Task: estimate the r2SCAN+rVV10 result for cubic LiF(100) on cubic BaO(100).
Answer: interface separation energy 0.647 J/m², minimum distance across the interface d$_{min}$ 2.02 Å and interface dipole potential 0.995 eV

Task: estimate the r2SCAN+rVV10 result for K2PtCl4(001) deposited on KI(100).
Answer: interface separation energy 0.174 J/m², minimum distance across the interface d$_{min}$ 3.24 Å and interface dipole potential -2.39 eV

Task: estimate the r2SCAN+rVV10 result for tetragonal Ba$_{2}$PbO$_{4}$(001) on cubic BaZrO$_{3}$(100).
Answer: interface separation energy 2.67 J/m², minimum distance across the interface d$_{min}$ 2.08 Å and interface dipole potential -1.52 eV

Task: estimate the r2SCAN+rVV10 result for hexagonal Pd$_{2}$Ge(10$\bar{1}$0) on cubic Cu(111).
Answer: interface separation energy 2.88 J/m², minimum distance across the interface d$_{min}$ 2.39 Å and contact potential difference -0.157 eV

Task: estimate the r2SCAN+rVV10 result for hexagonal TaSi$_{2}$(0001) on cubic Cu(111), lattice match 2.
Answer: interface separation energy 3.28 J/m², minimum distance across the interface d$_{min}$ 2.30 Å and contact potential difference -0.874 eV

Task: estimate the r2SCAN+rVV10 result for cubic TiN(100) on tetragonal MgGeAs$_{2}$(001) (remark: this method failed a lab check: work of separation).
Answer: interface separation energy 1.10 J/m²

Task: estimate the r2SCAN+rVV10 result for Ru(0001) on top of TiN(110).
Answer: work of interfacial separation per unit area 4.17 J/m², W$_{adh}$ (upper limit 2 × metal surface energy) 4.17 J/m², angle of contact 73.4 degrees and interface distance d$_{int}$ 2.00 Å

Task: estimate the r2SCAN+rVV10 result for P6/mmm BaAg5(0001) on Fm-3m Cu(111).
Answer: interface separation energy 2.36 J/m², minimum distance across the interface d$_{min}$ 2.48 Å and contact potential difference -0.778 eV

Q: What does r2SCAN+rVV10 give for Pnna BiNbO4(010) on P2/c YTaO4(001)?
A: The interface separation energy is 0.424 J/m², the minimum distance across the interface d$_{min}$ is 2.69 Å and the interface dipole potential is -0.309 eV.

Task: estimate the r2SCAN+rVV10 result for rhombohedral NaInS$_{2}$(10$\bar{1}$4) on orthorhombic LaLuO$_{3}$(100).
Answer: interface separation energy 0.899 J/m², minimum distance across the interface d$_{min}$ 2.15 Å and interface dipole potential 0.540 eV

Q: What does r2SCAN+rVV10 give for tetragonal Ti$_{5}$Te$_{4}$(110) on orthorhombic MgGeN$_{2}$(010) (remark: this method failed a lab check: work of separation)?
A: The interface separation energy is 1.08 J/m².

Q: What does r2SCAN+rVV10 give for Fm-3m Al(111) on Fm-3m Ba2MgWO6(111), fit 2 (remark: this method failed a lab check: work of separation)?
A: The interface separation energy is 1.11 J/m².

Task: estimate the r2SCAN+rVV10 result for trigonal Nd$_{2}$O$_{3}$(0001) on tetragonal NdOCl(001).
Answer: interface separation energy 0.343 J/m², minimum distance across the interface d$_{min}$ 3.01 Å and interface dipole potential 0.0582 eV

Q: What does r2SCAN+rVV10 give for orthorhombic FeAs$_{2}$(010) on rhombohedral InGaZnO$_{4}$(11$\bar{2}$0)?
A: The interface separation energy is 0.765 J/m², the minimum distance across the interface d$_{min}$ is 1.75 Å and the interface dipole potential is 0.329 eV.

Q: What does r2SCAN+rVV10 give for NiAl(110) on top of LiF(001) (remark: this method failed a lab check: a work of adhesion's change between two substrates)?
A: The work of interfacial separation per unit area is 0.310 J/m², the W$_{adh}$ (upper limit 2 × metal surface energy) is 0.309 J/m² and the angle of contact is 148 degrees.

Task: estimate the r2SCAN+rVV10 result for cubic ScNi$_{2}$(100) on orthorhombic AgCd$_{2}$GaS$_{4}$(100) (remark: this method failed a lab check: work of separation).
Answer: interface separation energy 2.63 J/m²